DFT results

1. B₄Os₅Sc₂ (Pbam): r2SCAN meta-GGA free-carrier plasma energy without interband screening 1.62 eV, minimum unscreened ħω_p over polarizations 1.17 eV, interband transition threshold 0.33 eV, solar absorptance at zero transmittance 51 %, luminous transmittance of a 10 nm thick film 19 %, energy width ΔE of the hyperbolic window 0.00 eV
2. Ge₃PdSc₃ (C2/m): r2SCAN meta-GGA free-carrier plasma energy without interband screening 2.62 eV, minimum unscreened ħω_p over polarizations 2.24 eV, position of the lowest plasmon resonance 15.84 eV, solar absorptance at zero transmittance 50 %, luminous transmittance of a 10 nm thick film 27 %, energy width ΔE of the hyperbolic window 0.00 eV
3. Ag₃La₄Mg (Pmmm): r2SCAN meta-GGA free-carrier plasma energy without interband screening 3.62 eV, minimum unscreened ħω_p over polarizations 3.28 eV, position of the lowest plasmon resonance 10.76 eV, plasmonic figure of merit −ε′/ε″ at 633 nm 0.32, solar absorptance at zero transmittance 40 %, luminous transmittance of a 10 nm thick film 32 %
4. Al₃OsSc₃Si₂ (P-62m): r2SCAN meta-GGA free-carrier plasma energy without interband screening 2.12 eV, minimum unscreened ħω_p over polarizations 1.93 eV, position of the lowest plasmon resonance 16.91 eV, solar absorptance at zero transmittance 50 %, luminous transmittance of a 10 nm thick film 23 %, energy width ΔE of the hyperbolic window 0.00 eV
5. BaSrAu2In2 (P-3m1): r2SCAN meta-GGA free-carrier plasma energy without interband screening 4.43 eV, minimum unscreened ħω_p over polarizations 3.14 eV, position of the lowest plasmon resonance 3.04 eV, optical transparency window width ΔE above the plasmon 0.00 eV, plasmonic figure of merit −ε′/ε″ at 633 nm 0.73, solar absorptance at zero transmittance 39 %
6. Sc2NiAg (P4/mmm): r2SCAN meta-GGA free-carrier plasma energy without interband screening 5.81 eV, position of the lowest plasmon resonance 5.62 eV, solar absorptance at zero transmittance 41 %, luminous transmittance of a 10 nm thick film 41 %, energy width ΔE of the hyperbolic window 0.00 eV, average interband contribution to Im(ε) in the 800–2500 nm range 10
7. Cu₂ScSn₂Y (P3m1): r2SCAN meta-GGA free-carrier plasma energy without interband screening 1.99 eV, minimum unscreened ħω_p over polarizations 1.33 eV, position of the lowest plasmon resonance 13.73 eV, solar absorptance at zero transmittance 49 %, luminous transmittance of a 10 nm thick film 21 %, energy width ΔE of the hyperbolic window 0.04 eV
8. AsMg₃Rh₄ (I4/mmm): r2SCAN meta-GGA free-carrier plasma energy without interband screening 4.17 eV, minimum unscreened ħω_p over polarizations 3.92 eV, position of the lowest plasmon resonance 18.35 eV, solar absorptance at zero transmittance 44 %, luminous transmittance of a 10 nm thick film 22 %, energy width ΔE of the hyperbolic window 0.00 eV
9. Nb₂TaZr (Fm-3m): r2SCAN meta-GGA free-carrier plasma energy without interband screening 7.65 eV, position of the lowest plasmon resonance 10.25 eV, plasmonic figure of merit −ε′/ε″ at 633 nm 0.88, solar absorptance at zero transmittance 30 %, luminous transmittance of a 10 nm thick film 40 %, average interband contribution to Im(ε) in the 800–2500 nm range 25
10. InPd₄Si₃Sr₂ (P-4m2): r2SCAN meta-GGA free-carrier plasma energy without interband screening 4.70 eV, minimum unscreened ħω_p over polarizations 3.79 eV, position of the lowest plasmon resonance 12.81 eV, plasmonic figure of merit −ε′/ε″ at 633 nm 0.78, solar absorptance at zero transmittance 32 %, luminous transmittance of a 10 nm thick film 38 %
11. Ga₁₁Hf₃ZnZr (P4mm): r2SCAN meta-GGA free-carrier plasma energy without interband screening 4.59 eV, minimum unscreened ħω_p over polarizations 3.23 eV, position of the lowest plasmon resonance 15.14 eV, solar absorptance at zero transmittance 40 %, luminous transmittance of a 10 nm thick film 12 %, energy width ΔE of the hyperbolic window 0.00 eV
12. Ag₃In₂La (Cmmm): r2SCAN meta-GGA free-carrier plasma energy without interband screening 5.11 eV, minimum unscreened ħω_p over polarizations 4.76 eV, position of the lowest plasmon resonance 10.81 eV, plasmonic figure of merit −ε′/ε″ at 633 nm 0.47, solar absorptance at zero transmittance 38 %, luminous transmittance of a 10 nm thick film 31 %